Computed values

compound  symmetry  system  theory  remark  result
alpha-alumina  -  interstitial Cu atom complexed with Mg at the Al position, charge +1, spin 1/2, about C1 symmetry, nucleus: O with 4 Al at 1.93 to 2.07 Å and 1 Cu at 1.95 Å, 1.95 Å from the atom with the most spin  PBEsol on HSE06 geometries  -  ¹⁷O Fermi contact term -29.1 MHz; electron–nuclear dipolar coupling constant T for ¹⁷O (A∥ = A_iso + 2T) -17.7 MHz; eQV_zz/h at the ¹⁷O nucleus 2.46 MHz; Voronoi atomic spin population ρ 0.101 electrons
alpha-quartz silica  -  Sn at the Si position complexed with Sn at the Si position, charge -1, spin 1/2, about C1 symmetry, nucleus: O with 1 Si at 1.59 Å and 1 Sn at 1.95 Å, 3.57 Å from the atom with the most spin  PBEsol on HSE06 geometries  a lower, rearranged state exists  ¹⁷O Fermi contact term -86.2 MHz; electron–nuclear dipolar coupling constant T for ¹⁷O (A∥ = A_iso + 2T) -6.34 MHz; eQV_zz/h at the ¹⁷O nucleus -5.09 MHz; Voronoi atomic spin population ρ 0.061 electrons
HfZrO4  Pc  Sb on Hf's site, polar orthorhombic phase, Hf and Zr in alternate (001) planes, charge 0, spin 1/2, about C1 symmetry, nucleus: O with 2 Zr at 2.16 to 2.27 Å, 1 Sb at 2.17 Å and 1 Hf at 2.25 Å, 2.17 Å from the atom with the most spin  r²SCAN on HSE06 geometries  this charge is never the stable one; in a test radical the isotropic part was over 25% off the all-electron value  ¹⁷O Fermi contact term -80.7 MHz; electron–nuclear dipolar coupling constant T for ¹⁷O (A∥ = A_iso + 2T) -18.1 MHz
monoclinic zirconia  -  Co at the Zr position, charge +1, spin 2, about C1 symmetry, nucleus: O with 1 Co at 1.73 Å and 2 Zr at 2.25 to 2.26 Å, 1.73 Å from the atom with the most spin  PBEsol on HSE06 geometries  a lower, rearranged state exists; the ground state is unsure; another electronic state than HSE06's  ¹⁷O Fermi contact term -6.42 MHz; electron–nuclear dipolar coupling constant T for ¹⁷O (A∥ = A_iso + 2T) -7.97 MHz; eQV_zz/h at the ¹⁷O nucleus -2.99 MHz; Voronoi atomic spin population ρ 0.419 electrons
wurtzite zinc oxide  -  Ru at the Zn position, charge 0, spin 2, about Cs symmetry, nucleus: O with 3 Zn at 1.95 to 1.96 Å and 1 Ru at 2.19 Å, 2.19 Å from the atom with the most spin, mean of 2 alike  PBEsol on HSE06 geometries  -  ¹⁷O Fermi contact term -16.8 MHz; electron–nuclear dipolar coupling constant T for ¹⁷O (A∥ = A_iso + 2T) -2.63 MHz; eQV_zz/h at the ¹⁷O nucleus -0.65 MHz; Voronoi atomic spin population ρ 0.167 electrons
rock-salt magnesium oxide  -  Mg-site vacancy complexed with F at the O position, charge +1, spin 1, about Cs symmetry, nucleus: O with 6 Mg at 2.05 to 2.14 Å, 5.91 Å from the atom with the most spin  r²SCAN on HSE06 geometries  HSE06, which gave the structure, may spread the hole too far; in a test radical the isotropic part was over 25% off the all-electron value  ¹⁷O Fermi contact term -1.85 MHz; electron–nuclear dipolar coupling constant T for ¹⁷O (A∥ = A_iso + 2T) -3.04 MHz
zircon-type hafnium silicate  -  interstitial H atom complexed with F at the O position, charge -1, spin 1/2, about C1 symmetry, nucleus: O with 1 Si at 1.61 Å and 2 Hf at 2.20 Å, 2.2 Å from the atom with the most spin  HSE06 hybrid DFT  this charge is never the stable one  ¹⁷O Fermi contact term 1.96 MHz; electron–nuclear dipolar coupling constant T for ¹⁷O (A∥ = A_iso + 2T) -1.96 MHz; Voronoi atomic spin population ρ 0.042 electrons; N_p↑ − N_p↓ in the atom's PAW sphere 0.002 electrons
tetragonal strontium titanate  -  Co at the Ti position, charge -1, spin 2, about C1 symmetry, nucleus: O with 1 Co at 1.85 Å, 1 Ti at 2.05 Å and 3 Sr at 2.64 to 2.78 Å, 1.85 Å from the atom with the most spin  HSE06 hybrid DFT  the ground state is unsure; some of the distortion may be the host's own  ¹⁷O Fermi contact term -19.1 MHz; electron–nuclear dipolar coupling constant T for ¹⁷O (A∥ = A_iso + 2T) -1.87 MHz; eQV_zz/h at the ¹⁷O nucleus -2.25 MHz; quadrupole asymmetry parameter 0.04; Voronoi atomic spin population ρ 0.268 electrons; spin-up minus spin-down s occupation in the atom's PAW sphere 0.011 electrons
monoclinic hafnium oxide  -  interstitial N atom complexed with Si at the Hf position, charge +2, spin 1/2, about C1 symmetry, nucleus: O with 1 Si at 1.64 Å and 2 Hf at 2.08 to 2.15 Å, 2.68 Å from the atom with the most spin  PBEsol on HSE06 geometries  -  ¹⁷O Fermi contact term -3.61 MHz; electron–nuclear dipolar coupling constant T for ¹⁷O (A∥ = A_iso + 2T) -2.80 MHz; eQV_zz/h at the ¹⁷O nucleus -3.02 MHz; Voronoi atomic spin population ρ 0.016 electrons
monoclinic gallium oxide  -  Bi at the Ga position, charge +1, spin 1/2, on the Ga site with 6 O at a mean 2.00 Å, about Cs symmetry, nucleus: O with 3 Ga at 1.89 to 2.12 Å and 1 Bi at 2.25 Å, 2.25 Å from the atom with the most spin, mean of 2 alike  DD-PBE0 on HSE06 geometries  -  ¹⁷O Fermi contact term -48.1 MHz; electron–nuclear dipolar coupling constant T for ¹⁷O (A∥ = A_iso + 2T) -15.8 MHz; eQV_zz/h at the ¹⁷O nucleus -2.05 MHz; Voronoi atomic spin population ρ 0.091 electrons
α-quartz GeO2  P3121  Mg on Ge's site, charge -1, spin 1/2, about C2 symmetry, nucleus: O with 2 Ge at 1.74 to 1.75 Å, 2.93 Å from the atom with the most spin, mean of 2 alike  PBEsol on HSE06 geometries  -  ¹⁷O Fermi contact term 1.00 MHz; electron–nuclear dipolar coupling constant T for ¹⁷O (A∥ = A_iso + 2T) -4.20 MHz; eQV_zz/h at the ¹⁷O nucleus -7.44 MHz; Voronoi atomic spin population ρ 0.025 electrons
hexagonal lanthanum oxide  P-3m1, #164  Fe at the La position, charge 0, spin 5/2, about C3v symmetry, nucleus: O with 1 Fe at 1.93 Å and 3 La at 2.37 Å, 1.93 Å from the atom with the most spin  DD-PBE0 on HSE06 geometries  -  ¹⁷O Fermi contact term -11.9 MHz; electron–nuclear dipolar coupling constant T for ¹⁷O (A∥ = A_iso + 2T) -2.92 MHz; eQV_zz/h at the ¹⁷O nucleus -2.16 MHz; Voronoi atomic spin population ρ 0.191 electrons